[r2SCAN+U] orthorhombic CrEuGeO5 [Pbam]: energy offset ΔE to the next same-spin valence band = 0.00 eV
[r2SCAN+rVV10] trigonal ordered Rb0.5Li0.5InI4 [P-3]: average Bader charge of Rb = 0.89 e, average Bader charge of Li = 0.91 e, average Bader charge of In = 1.14 e, average Bader charge of I = -0.51 e
[r²SCAN] FeAl2S4 [I-4]: paramagnetic Curie temperature θp = -8.0 K
[r²SCAN] tetragonal GaLaSi [I41md]: number of electrons in occupied 4p states per Ga atom = 2.1, barycentre of the filled part of the Ga 4p band referenced to the Fermi energy = -3.28 eV, number of electrons in occupied 3p states per Si atom = 2.8, barycentre of the filled part of the Si 3p band referenced to the Fermi energy = -3.19 eV
[r2SCAN+rVV10] monoclinic C5H12ClN [P21/c]: calculated minimum direct band gap = 4.97 eV
[r2SCAN+rVV10] zinc-blende mercury selenide [F-43m]: number of electrons in occupied 5d states per Hg atom = 10, barycentre of the filled part of the Hg 5d band referenced to the Fermi energy = -6.68 eV, number of electrons in occupied 4p states per Se atom = 4.9, barycentre of the filled part of the Se 4p band referenced to the Fermi energy = -2.62 eV
[r²SCAN] orthorhombic Al2CrTi3 [Cmmm]: interband imaginary permittivity ε″ at 0.5 eV = 39, interband imaginary permittivity ε″ at 0.75 eV = 36, interband imaginary permittivity ε″ at 1 eV = 33, interband imaginary permittivity ε″ at 1.25 eV = 30, interband imaginary permittivity ε″ at 1.5 eV = 33, interband imaginary permittivity ε″ at 2 eV = 32
[r²SCAN] orthorhombic LaRh5Si2 [Immm]: average Bader charge of La = 1.61 e, average Bader charge of Rh = -0.72 e, average Bader charge of Si = 0.99 e
[r²SCAN] tetragonal Au3La2PdSn4 [P-4m2]: number of electrons in occupied 5d states per Au atom = 9.6, barycentre of the filled part of the Au 5d band referenced to the Fermi energy = -5.31 eV, number of electrons in occupied 5s states per Sn atom = 1.5, barycentre of the filled part of the Sn 5s band referenced to the Fermi energy = -7.65 eV, number of electrons in occupied 5p states per Sn atom = 2.9, barycentre of the filled part of the Sn 5p band referenced to the Fermi energy = -3.24 eV
[HSE] monoclinic La2NiO6Rh [C2/m]: calculated band gap = 1.37 eV
[r2SCAN shifted to the HSE06 gap] orthorhombic BiCuF2S [Cmcm]: refractive index along the a axis at 589 nm = 2.43, refractive index along the b axis at 589 nm = 2.59, index of refraction for c-polarized light (589 nm) = 2.24
[r²SCAN] orthorhombic ordered Ta0.5Nb0.5Ga [Pmc21]: CIELAB lightness = 76, CIELAB a* (+ red, − green) = 1, colour coordinate b* = 1, chroma (C*ab) = 2
[r2SCAN+rVV10] CeAg3Cl7 [Cm]: number of electrons in occupied 4d states per Ag atom = 9.9, occupied Ag 4d band center relative to the valence band maximum = -2.09 eV, number of electrons in occupied 5d states per Ce atom = 1.9, number of electrons in occupied 4f states per Ce atom = 1.0, occupied Ce 4f band center relative to the valence band maximum = -1.66 eV, number of electrons in occupied 3p states per Cl atom = 5.4
[r2SCAN+rVV10] tetragonal ordered Hg0.5Zn0.5Te [I-42d]: electron band mass = 0.06 mₑ
[r²SCAN] rhombohedral NbSn2Ta4 [R-3m]: plasma energy ħω_p = 3.36 eV, square root of the mean-square Fermi velocity = 3.53 ×10⁵ m/s, ρ·λ = 16.9 ×10⁻¹⁶ Ω m², minimum plasma energy ħω_p = 3.18 eV, maximum plasma frequency = 3.44 eV, resistivity–mean free path product along the best axis = 15.8 ×10⁻¹⁶ Ω m²
[r2SCAN+rVV10] trigonal Co2La6Pd [P-31m]: minimum La–Co interatomic distance = 2.74 Å, minimum La–Pd interatomic distance = 2.92 Å